Computed values

NaBiMn2Cl8 (No. 10) / r²SCAN+U+rVV10 / hole effective mass along [010] 2.2 mₑ / hole effective mass mh* at 13° from the (100) normal 6.1 mₑ / mh* (13° from c) 7.3 mₑ
Ti5TaFe4 (No. 123) / r2SCAN meta-GGA / plasma energy ħω_p 3.29 eV / r.m.s. Fermi speed 3.94 ×10⁵ m/s / ρ0λ product 19.1 ×10⁻¹⁶ Ω m² / minimum plasma frequency 2.20 eV / maximum Drude plasma frequency 3.72 eV / electrical resistivity times electron mean free path (ρ·λ) for transport along the best axis 15.0 ×10⁻¹⁶ Ω m²
Sr2NiPdO5 (No. 36) / r²SCAN+U / mean local plus induced spin moment per Ni atom 2 Bohr magnetons
Y6CuSe3S2 (C2/m) / r2SCAN meta-GGA / number of 4d electrons per yttrium atom in filled states 2.2 / number of 3d electrons per copper atom in filled states 9.6 / barycentre of the filled part of the Cu 3d band referenced to the Fermi energy -3.48 eV / number of 4p electrons per selenium atom in filled states 4.6 / barycentre of the filled part of the Se 4p band referenced to the Fermi energy -4.81 eV / number of 3p electrons per sulfur atom in filled states 4.7
Tl2Cu3RhF12 (No. 12) / r²SCAN+U / number of 6s electrons per thallium atom in filled states 1.9 / normalized first moment of the occupied Tl 6s projected density of states about the VBM -2.79 eV / number of 6p electrons per thallium atom in filled states 0.3 / normalized first moment of the occupied Tl 6p projected density of states about the VBM -3.43 eV / number of 3d electrons per copper atom in filled states 9.1 / normalized first moment of the occupied Cu 3d projected density of states about the VBM -3.31 eV
Zr4O (No. 221) / r2SCAN meta-GGA / number of 4d electrons per zirconium atom in filled states 3.0 / barycentre of the filled part of the Zr 4d band referenced to the Fermi energy -1.54 eV / number of 2p electrons per oxygen atom in filled states 4.8 / barycentre of the filled part of the O 2p band referenced to the Fermi energy -6.99 eV
K2Ni2NpSe4 (No. 12) / r2SCAN meta-GGA / NN Ni–Se separation 2.44 Å / NN Np–Se separation 2.87 Å / NN K–Se separation 3.31 Å
Cs2NaGaF6 (R-3m) / r2SCAN meta-GGA / shear modulus 20.1 GPa / Young modulus 51.7 GPa / Poisson's ratio σ 0.28 / density ρ 4.65 g/cm³ / bulk modulus under hydrostatic loading 39.7 GPa / universal anisotropic index 0.09